Computed values

Crystal & Symmetry & Method & Lowest optical phonon at the zone centre (negative if imaginary) [cm⁻¹] \\
\hline
monoclinic Y$_{6}$CSe$_{5}$ & C2/m & PET-OMat-S (machine-learned potential) & 84.71 \\
MnRuCoSi & F-43m & GGA-PBEsol & 228.9 \\
tetragonal MnFeAl & I4mm & PET-OMat-S (machine-learned potential) & 279.4 \\
PbCuF4 & C2/m & GGA-PBEsol & 83.91 \\
tetragonal Ti$_{2}$PdNi$_{2}$ & P4/mbm & EAM (force field) & -25.86 \\
tetragonal WRu$_{3}$CoSi$_{5}$ & P4mm & GGA-PBEsol & 66.12 \\
hexagonal Ti$_{6}$SnSb$_{2}$ & P-62m & PET-OMAD-S (machine-learned potential) & 86.40 \\
tetragonal Zr$_{5}$TaZn$_{4}$ & P4/mmm & MACE-MPA-0 (machine-learned potential) & 55.33 \\